{"compound": "KLiB2O4", "space_group": "I-4", "method": "DFT-LDA", "calculated energy gap [eV]": 5.8}